Simulation summary

crystal & symmetry & theory & calculated widest gap near the Fermi level [eV] & calculated gap between filled and empty levels [eV] \\
\hline
ordered Sn0.25Si0.75O2 & Cmmm & HSE06 hybrid DFT & 5.455 & 5.455 \\